[r²SCAN] Y6Mg5Sb (Cmmm): worst-axis resistivity scaling figure of merit ρ_0 × λ = 39.0 ×10⁻¹⁶ Ω m²
[r²SCAN] As1 Pt1 S1 (P213): DOS(E_F) (with SOC) = 0.54 per eV per atom
[r²SCAN] IrF4 (Fdd2): band gap pressure coefficient = -12.9 meV/GPa, computed hydrostatic deformation potential of the gap (dE_g/dlnV) = 0.44 eV, computed direct band gap deformation potential ∂E_g,dir/∂ln V = -0.03 eV, log-log slope of magnetic moment versus volume = 0.03, bulk modulus = 33.9 GPa
[r²SCAN] Au2 Ba1 Ca2 (Cmc21): width of the photon-energy range with hyperbolic dispersion = 0.00 eV, interband ε_2 averaged over 800–2500 nm = 39
[r2SCAN+U] Mn3Cr4CmO12 (Im-3): magnitude of C_Q(Cr) = 3.03 MHz, highest nuclear quadrupole resonance frequency of chromium = 1.52 MHz, Cm EFG Vzz = 0.00 ×10²¹ V/m², principal EFG component V_zz at the O site = -5.72 ×10²¹ V/m², O quadrupolar asymmetry parameter η_Q = 0.02, magnitude of C_Q(O) = 3.54 MHz
[r²SCAN] Ag2 In3 Mg3 Ru1 (P-62m): average Bader volume per Mg atom = 6.8 Å^3, average Bader volume per Ru atom = 24.2 Å^3, average Bader volume per Ag atom = 28.8 Å^3, average Bader volume per In atom = 24.4 Å^3
[r2SCAN+rVV10] Cl6 Pb1 Rb1 Y1 (P-31c): ab-plane effective electron mass = 3.2 m0, c-axis electron effective mass = 3.2 m0
[r²SCAN] Ce2 O2 P1 (P-3m1): C_abs/V of a small sphere in water (400–700 nm) = 19 μm²/μm³, C_abs/V of a small sphere in water (700–1350 nm) = 1.7 μm²/μm³